- WMo3N2 (Cm), under biaxial strain of -3% in the (001) plane: DFT-PBE mean density of states in a window of roughly ±0.4 eV centred on E_F 0.563 states/eV per atom, total energy per atom referenced to zero strain 28.33 meV per atom, average in-plane stress (σ_xx + σ_yy)/2 (tensile > 0) -12.60 GPa